Calculated properties

Q: What does r2SCAN+rVV10 give for the band of the O-C stretch of CH3 bonded to O (mixed with the rock of CH3 bonded to O; the higher in wavenumber of 2 such; one mode per cell) at the reacting site after the step O-H* + Hf(OMe)4 → O-Hf(OMe)3* + MeOH on OH-covered monoclinic HfO2(-111) (2.3 terminal OH nm⁻², 2.3 bridging OH nm⁻²) (simulation cell of 1.3 nm²) (remark: the product may have lower forms)?
A: The mean length of the stretching bonds is 1.395 Å, the Cartesian force constant between the bond's two atoms (along the bond) is 23.5 eV/Å² and the share of the named motion in the band is 49 %.

Q: What does rev-vdW-DF2 give for the band of the symmetric Si-Cl stretch of Cl bonded to Si (mixed with the motion of the slab's own bonds; skeletal bend at Si bonded to three Cl and O; one mode per cell) at the reacting site before the step O-H* + O-SiCl3* → (O)2SiCl2* + HCl (earlier: SiCl4 binds at O-H and loses Cl as HCl) on amorphous SiO2 with 4.1 OH per nm² (1.5 nm² cell) (remark: one small patch, and a learned potential made the glass)?
A: The mean length of the stretching bonds is 2.036 Å.

Task: estimate the DFT-PBEsol result for the band of the Ge-H stretch of GeH bonded to three Ge (2 modes per cell) at the reacting site before the step SiH3* → SiH* + H2(g) (at two bonded surface atoms (Ge-SiH3 and Ge-H)) on H/Ge(110) (H-capped everywhere but the reacting site) (simulation cell of 1.4 nm²).
Answer: mean length of the stretching bonds 1.551 Å

Q: What does rev-vdW-DF2 give for the band of the symmetric B-H stretch of BH2 bonded to two Ge (one mode per cell) at the reacting site after the step B2H6(g) → BH3* + BH3(g) (at the two atoms of one dimer (bare Ge and bare Ge)) on otherwise H-covered Si(001)-2×1, with its top layer of Ge (simulation cell of 2.4 nm²) (remark: the product may have lower forms)?
A: The mean length of the stretching bonds is 1.203 Å.

Q: What does DFT-PBEsol give for the band of the Ge-H stretch of GeH3 bonded to Si (one mode per cell) at the reacting site after the step GeH4(g) → GeH3* + H* (at the two atoms of one dimer (bare Si and bare Si)) on clean Si0.75Ge0.25(001)-2×1 (simulation cell of 2.4 nm²) (remark: the product may have lower forms)?
A: The mean length of the stretching bonds is 1.536 Å.

Task: estimate the r2SCAN+rVV10 result for the band of the N-H stretch of hydrogen-bonded NH bonded to two Si (mixed with the N-H stretch of weakly hydrogen-bonded NH bonded to two Si; one mode per cell) at the reacting site after the step Mo(CO)6 → Mo(CO)5* + CO on β-Si3N4(0001) with 6.0 NH2/nm² and 6.0 NH/nm² (simulation cell of 1.5 nm²) (remark: the product may have lower forms).
Answer: mean length of the stretching bonds 1.014 Å, Cartesian force constant between the bond's two atoms (along the bond) 39.9 eV/Å², share of the named motion in the band 70 % and hydrogen-bond length from H to N 2.08 Å

Task: estimate the DFT-PBEsol result for the band of the antisymmetric C-H stretch of CH3 bonded to N (the higher in wavenumber of 2 such; 7 modes per cell) at the reacting site after the step Hf(NMe2)4 → Hf(NMe2)3* + NMe2* on bare Ru(0001) (1.0 nm² cell) (remark: the product may have lower forms).
Answer: mean length of the stretching bonds 1.109 Å

Task: estimate the DFT-PBEsol result for the band of the O-H stretch of hydrogen-bonded OH bonded to two Al (one mode per cell) at the reacting site before the step O-H* + SiMe3Cl → O-SiMe3* + HCl on hydroxylated α-Al2O3(0001), with 15.3 bridging OH per nm² (1.4 nm² cell).
Answer: mean length of the stretching bonds 0.989 Å